Mg6AgGa2 in P-62m by PET-OMat-S (machine-learned potential) => volume per atom 20.2 Å^3/atom
Fe5Sn in Cmmm by HSE06 hybrid DFT => volume per atom 14.0 Å^3/atom